Compound; Space group; Functional; Result
cubic double perovskite barium iron molybdenum oxide; -; r²SCAN; computed band-gap energy 0.0 eV
lithium vanadium nitride LiVN₂; Pna2₁, No. 33; r²SCAN; volume 11 A^3/atom
Fe4Zn; Fmmm; r²SCAN; volume 12 A^3/atom
BiPO4; P21/m; AFQMC on cohesion (against r2SCAN); auxiliary-field quantum Monte Carlo correction to the cohesive energy -0.01 eV per atom
Li₅AsSe₄Cl₂; Amm2, No. 38; HSE06; computed band-gap energy 1.9 eV
thorium chromium boride ThCrB₄; Pbam, No. 55; r²SCAN; "shear modulus G 188 GPa; modulus of elasticity in tension 436 GPa"
Li-Au-Bi compound Li₃AuBi; R3m, No. 160; r²SCAN; magnetic moment 0.0 μB per atom
LiSr3RuO6; R-3c; r²SCAN; bulk modulus B 106 GPa
calcium cadmium arsenide Ca₂CdAs₂; Cm, No. 8; r2SCAN+rVV10; ΔEf -1.1 eV per atom
barium zinc arsenide Ba₂ZnAs₂; Ibam, No. 72; r2SCAN+rVV10; "density 5.38 g cm⁻³; energy relative to competing phases -58 meV atom⁻¹; cohesion energy 3.62 eV per atom"
silver cadmium aluminum sulfide AgCd₂AlS₄; I4̄2m, No. 121; G₀W₀@HSE06 with spin-orbit coupling; "E_inv (G0W0, negative for inverted bands) 3.03 eV; classification margin from one-shot GW 3.03 eV"
strontium vanadium oxide Sr₄V₄O₁₁; C2/m, No. 12; HSE06; "maximum atomic magnetic moment μ_max 1.49 μ_B; μ0M 0.00 T; magnetic energy difference ΔE = E_other − EFM (lowest-energy other order) -3 meV per magnetic atom"